Simulation summary

r2SCAN run on Cu6La4O4Se5 [I4/mmm] finished: formation energy = -1.88 eV per atom